| compound | space group | case | method | remark | result |
|---|---|---|---|---|---|
| Au3Sn2Ge2 | C2/m | - | AM05 | - | density of states within about 0.2 eV of the Fermi level 0.336 states/eV per atom |
| La2AgAs2S | C2/m | - | r2SCAN | - | mean electron mass 0.58 electron masses |
| TiTaB3 | Cmcm | (001)-oriented surface, 9.2 Å slab | PBEsol | - | surface energy 4.05 J/m² |
| Ga5Al3Te3Se5 | P3m1 | phosphorus incorporated on the selenium sublattice (P_Se) (site 5 of 5), site fraction 1/15 | LDA | doubtful: it includes the strain energy of another functional's geometry | substitution energy 1.29 eV |
| Rb2AgRhCl6 | - | (10-10) thin film, ~12 Å thick, indexed on the ordered crystal's axes, outermost Rb replaced by Cs | r2SCAN | - | ionization potential 4.93 eV |
| LiNbO2 | P63/mmc | - | r2SCAN0 | - | calculated widest gap near the Fermi level 3.280 eV; calculated gap between filled and empty levels 3.280 eV |
| Al2SiO5 | Pnnm | mercury incorporated on the aluminum sublattice (Hg_Al) (5-fold site), site fraction 1/8 | MACE-MPA-0 (machine-learned potential) | - | substitution energy 8.87 eV |
| magnesium aluminate | I4_1/amd | selenium incorporated on the magnesium sublattice (Se_Mg), site fraction 1/4 | LDA | doubtful: it includes the strain energy of another functional's geometry | substitution energy 8.30 eV |
| MgZrN2 | I4_1/amd | (101)-oriented surface, 4.0 Å slab | r2SCAN | - | mean distance to the nearest neighbour 2.086 Å; distance between the film's outermost nuclei 2.954 Å; shortest distance between two atoms 2.066 Å |
| BaNb4O6 | P4/mmm | - | PBEsol | - | density of states within about 0.4 eV of the Fermi level 0.270 states/eV per atom |
| Hf2Ir2Co2ZnIn | P-4m2 | - | PBEsol | doubtful | energy of mixing from HfIrCoIn and HfIrCoZn in the F-43m structure 8.523 meV/atom |
| ZrTiPd | P4/mmm | (110)-oriented surface, 9.0 Å slab | PBEsol | - | work function 3.91 eV |
| HfN | P63/mmc | neutral C interstitial, 36-atom cell | r2SCAN | - | density of states within about 0.4 eV of the Fermi level 0.233 states/eV per atom |
| Ga3PSb2 | R3 | neutral oxygen in an interstitial position (O_i), 24-atom simulation cell, with respect to the elemental phases | SCAN+rVV10 | doubtful: it includes the strain energy of another functional's geometry | defect formation energy -2.32 eV |
| LiAuH2 | R-3m | (11-20)-oriented surface, 4.7 Å slab | r2SCAN | - | electron affinity 3.20 eV |
| Ti3Pt2PdZn2Al | Amm2 | (010) surface, 12.8 Å film | PBEsol | - | density of states within about 0.2 eV of the Fermi level 0.840 states/eV per atom |
| BaSrSn2N4 | I-4 | - | r2SCAN | - | lattice constant a 6.032 Å; lattice constant c 7.850 Å; density 6.028 g/cm³; mean distance to the nearest neighbour 2.227 Å; mean distance from Sn to its 4 nearest neighbours 2.083 Å |
| Pb2Sn2S3Se | P4mm | neutral S-on-Se antisite, 32-atom cell, from the pure elements | MACE-MPA-0 (machine-learned potential) | - | defect formation energy 0.07 eV |
| Sr2Ag4In3Al | P-4m2 | neutral silver self-interstitial (Ag_i), 30-atom host supercell | r2SCAN | doubtful: the result may have an error that comes from the set-up or the analysis | largest shift of a host atom 2.290 Å |
| Be2Si2As3P | C2 | - | HSE06 | - | elastic Debye temperature 528.9 K |
| YPdGa2 | Cmcm | tin incorporated on the gallium sublattice (Sn_Ga), site fraction 1/16 | PBEsol | - | substitution energy 0.11 eV |
| ScPdGa | - | (001) film, about 8 Å thick, with Si for the outermost Ga | HSE06 | doubtful | work function 4.38 eV |
| Ga2AlP3 | Cc | (010)-oriented surface, 17.3 Å slab | SCAN | - | electron affinity 4.25 eV |
| La4AgGa | P4/mcc | neutral lanthanum vacancy (V_La), 24-atom host supercell | r2SCAN | - | mean outward shift of the defect site's first shell of neighbours -0.075 Å; largest shift of a host atom 0.621 Å |
| HfNbInC | P-3m1 | neutral Nb interstitial, 32-atom cell | PBEsol | - | density of states within about 0.4 eV of the Fermi level 0.427 states/eV per atom |
| MgHg2S3 | Cmc21 | (100) surface, 6.1 Å film | PBEsol | - | ionization potential 6.15 eV |
| Cu2SnTe3 | Cm | Si substituting for Cu, 1 in 10 | r2SCAN | - | density of states within about 0.4 eV of the Fermi level 0.349 states/eV per atom |
| TiW4 | I4/m | (101)-oriented surface, 8.6 Å slab | BLYP | - | density of states within about 0.2 eV of the Fermi level 0.881 states/eV per atom |
| Cs2Hg3I8 | Cm | neutral cesium vacancy (V_Cs), 26-atom simulation cell, with respect to the elemental phases | PBEsol | - | defect formation energy 4.26 eV |
| Ni3Cu | P4/mmm | (110)-oriented surface, 5.2 Å slab | PET-OMat-S (machine-learned potential) | - | surface energy 2.26 J/m² |
| Sr3Sn5 | Cmcm | - | PBEsol | - | energy of formation -0.64 eV per atom |
| ScIn3S6 | P2_1/m | (010)-oriented surface, 3.8 Å slab | LDA | - | electron affinity 4.95 eV |